First-principles data

Calculations on a defect pair of a S-for-C substitution and a C vacancy in 4H-SiC [P6_3mc, No. 186] (hk configuration on C sites, total magnetic moment 1 μ_B for q = +3 and 0 μ_B for q = +2) with HISS (remark: the pair isn't bound at some charges; such barriers missed their lab check, and real ones can be far lower) yield a Marcus capture barrier (electron capture at charge +3) of 1.73 eV, a classical capture barrier from the configuration-coordinate curves (hole capture at charge +2) of 0.02 eV and a Marcus capture barrier (hole capture at charge +2) of 0.02 eV.
With HISS, we obtain for a vacancy of O next to a vacancy of Zr in HfZrO4 [Pc] (on the O site with 2 Hf + 1 Zr neighbours at a mean 2.11 Å, net spin 1 μB at charge +1 and 0 μB at charge 0, in a metastable form at charge 0) (remark: the host also self-traps holes; such barriers missed their lab check, and real ones can be far lower) a Marcus capture barrier (hole capture at charge 0) of 0.02 eV.
With HSE06, we obtain for a Cr-for-Ga substitution in zinc blende GaSb [F-43m, No. 216] (M_tot = 3 μ_B at q = 0, M_tot = 4 μ_B at q = -1) (remark: may be a broken-symmetry spin state; such barriers missed their lab check, and real ones can be far lower) a Marcus capture barrier (electron capture at charge 0) of 0.55 eV and a Marcus capture barrier (hole capture at charge -1) of 0.06 eV.
With DD-r2SCAN, we obtain for a defect pair of a C-for-As substitution and an As vacancy in zinc blende GaAs (M_tot = 1 μ_B at q = +1, M_tot = 0 μ_B at q = 0) (remark: one charge is never the lowest (negative U); other motions may carry the capture; one vibration describes it poorly; from an extrapolated curve; such barriers missed their lab check, and real ones can be far lower) a Marcus capture barrier (electron capture at charge +1) of 0.11 eV.